First-principles data

Formula	Symmetry	Theory	Position of the strongest infrared absorption band [1/cm]	Intensity of the strongest IR band [km/mol]	Total integrated IR intensity [km/mol]	Wavenumber of the highest-lying longitudinal polar phonon [1/cm]
MnCr2Se2S2	F-43m	r²SCAN and HSE06	293	1113	1724	348
triclinic BaAgPdF6	P1, #1	r²SCAN and HSE06	511	421	1892	573
trigonal Mg4Sb2O9	P-3c1, #165	DFT (r2SCAN)	306	1654	9320	752
Cu2O(SeO3)	P21/c	r²SCAN and HSE06	721	541	2917	814
monoclinic Sr2Cu(PO4)2	C2/m, #12	r²SCAN and HSE06	937	2165	7259	1170
orthorhombic Na2(NH3)3BC3N3	Cmc2_1, #36	r²SCAN+rVV10 and r²SCAN	2085	1733	6719	3554
CrNbO4	I41md	r²SCAN+U and HSE06	337	2043	9271	820
orthorhombic TiSn7O16	Immm, #71	DFT (r2SCAN)	401	6200	22302	758
monoclinic La2MoO6	P2_1/c, #14	DFT (r2SCAN)	331	1661	11039	705
SrAl2Se2S2	Cccm	r²SCAN+rVV10 and r²SCAN	377	961	2510	487
monoclinic PtGeSe4	C2/m, #12	r²SCAN+rVV10 and r²SCAN	160	282	1042	257
monoclinic C8H8Br2CoN2S2	C2/c, #15	r²SCAN+rVV10 and HSE06	3346	1991	9422	3479
orthorhombic Ba2ZnF6	Cmce, #64	DFT (r2SCAN)	158	330	2040	506
orthorhombic NaB(OH)4 (sodium tetrahydroxoborate)	P2_12_12_1, #19	DFT (r2SCAN)	3301	1573	7487	3752
hexagonal Ca3Ir(CN)3	P6_3/m, #176	DFT (r2SCAN)	1751	7342	11067	1808
ZnGe(PO4)2	C2/m	DFT (r2SCAN)	918	2425	9282	1248
monoclinic NaCu(SO4)F	C2/c, #15	r²SCAN and HSE06	1106	958	3861	1227
monoclinic ScVO2(SeO3)2	P2_1/c, #14	DFT (r2SCAN)	613	1581	11361	990
tetragonal Zr3GeO8	I-42m, #121	DFT (r2SCAN)	545	4254	13351	797
tetragonal CoZrSbO6	P4_2nm, #102	r²SCAN+U and HSE06	380	2699	11031	785
monoclinic Mg2Pd3O8	C2/m, #12	DFT (r2SCAN)	555	1713	7669	710
triclinic Ge5Si11	P1, #1	DFT (r2SCAN)	165	0.72	12.1	499
Y2ZnNiO6	R-3	r²SCAN+U	496	2013	7429	690
zinc aluminate spinel	Fd-3m, #227	DFT (r2SCAN)	483	3028	4932	830